Computed values

crystal & theory & remark & E$_{seg}$ (vs. equivalent site 5.7 Å deep, negative when this site is preferred) [eV] \\
\hline
Al-terminated NiAl(100) surface with one Al atom at 2.9 Å depth replaced by As & rev-vdW-DF2 & this method missed its lab check on pure metals; reference state: run without spin, though it may be magnetic & -0.02 \\